First-principles data

Task: estimate the HISS+SOC result for Hf$_{4}$NbMoC$_{4}$N$_{2}$ (C2) (remark: doubtful: it includes the strain energy of another functional's geometry).
Answer: energy of mixing ΔE$_{mix}$ (reference states: Hf$_{4}$NbMoN$_{6}$ and Hf$_{4}$NbMoC$_{6}$, both in space group Amm2) -10.43 meV/atom